First-principles data

[vdW-DF-cx] tetragonal fluorine (I4/m, no. 87) (remark: doubtful): electron band mass = 4.09 mₑ